## Bi₂TiCrO₈ (I4̄)
WC results
remark: doubtful
calculated electronic band gap: 1.0 eV

## Ba₂ZrSnO₆ (P4/mmm)
SevenNet-0 (machine-learned potential) results
mean atomic volume: 15 A^3/atom

## zirconium(IV) molybdate (P3̄m1), (0001)-plane biaxial strain: +1.5%, cell clamped out of plane
rSCAN results
calculated electronic band gap: 3.5 eV

## silver hydrogen difluoride (R3̄m)
DFT-PBEsol results
remark: doubtful
lattice parameter c: 14.05 angstrom

## Hf₃N₂ (R3m)
DFT-PBE results
a: 3.189 angstrom
lattice parameter c: 23.82 angstrom
crystallographic density Dx: 13.38 g/cm3
average nearest-neighbor distance: 2.253 angstrom
shortest N–neighbor distance in the first coordination shell: 2.237 angstrom
d_max from N to its first coordination shell: 2.315 angstrom

## Cd₂SiMoO₇ (Cm), -1% uniaxial strain parallel to [010]
MACE-MPA-0 (machine-learned potential) results
strain energy Es: 0.234 meV per atom
uniaxial normal stress (compression negative): -0.522 GPa

## Sn3SiGe4 (Amm2)
DFT (r2SCAN) results
remark: doubtful: the k-mesh, or the interpolation on it, may be too coarse
density of states N(E) averaged over approximately EF ± 0.2 eV: 0.062 states/eV per atom

## Sn2Ge2SeTe3 (Cm)
DFT (LDA) results
remark: doubtful
hole eff. mass (directional harmonic avg.): 0.241 m0

## Zr₃TiN₂ (Imma), chemically ordered, Imm2
DFT-PBE results
density of states N(E) averaged over approximately EF ± 0.4 eV: 0.532 states/eV per atom
energy relative to the Amm2 ordering: 5.085 meV per atom

## Hf₆TaB₇ (C2/m), lattice fixed to that of Hf₆TaC₇
RPBE results
calculated electronic band gap: 0.0 eV

## Mg₂SnSiN₄ (C2), pressurized to 12 GPa
DFT (r2SCAN) results
d_max from Mg to its first coordination shell: 2.056 angstrom
volumetric change: -6.375 %

## manganese disilicide (I4/mcm)
CHGNet 0.3.0 (machine-learned potential) results
remark: without LO-TO splitting
top zone-centre optical mode: 250 cm-1

## GaAlN₂ (R3̄m), ε_biax = +2% in the (0001) plane
DFT-PBEsol results
static dielectric constant ε0: 38

## CdHg₅Te₆ (C2), ε_biax = +3% in the (001) plane
GLLB-SC results
hole eff. mass (directional harmonic avg.): 0.734 m0

## TaNb₂P₃ (Fdd2)
DFT-PBE results
E_form: -1.0 eV/atom

## TiMoAl₄ (Amm2)
DFT-PBEsol results
mean atomic volume: 15 A^3/atom